Calculated properties

Crystal & Space group & System & Functional & Share of the heat-carrying phonons' scattering that is by four-phonon collisions at 300 K by the Boltzmann equation in r2SCAN [%] & Free path beyond which half of the heat is carried at 300 K by the Boltzmann equation in r2SCAN [nm] \\
\hline
Y4GeS3 & R-3m & temperature: 300 & r2SCAN & 8.5 & 64.4 \\
orthorhombic Hf$_2$Ni$_4$Si$_4$Zr & #71 & temperature: 300 & r2SCAN & 4.0 & 98.2 \\